Simulation summary

Q: What does transition-state theory on ωB97M-V//r2SCAN+rVV10 give for the reaction O-SiHCl2* + H2O → O-SiHCl(OH)* + HCl (co-reactant's ligand exchange; following O-H* + SiHCl3 → O-SiHCl2* + HCl; the grafted Si is bonded to one O of the surface) on α-cristobalite SiO2(101) surface with a single-silanol density of 4.9 nm⁻² (1.63 nm² surface cell) (remark: r2SCAN+rVV10 missed its lab check on barriers)?
A: The log10(k/s⁻¹) from the adsorbed state at 300 °C is 8.6 and the log10(k/s⁻¹) from the adsorbed state at 400 °C is 9.1.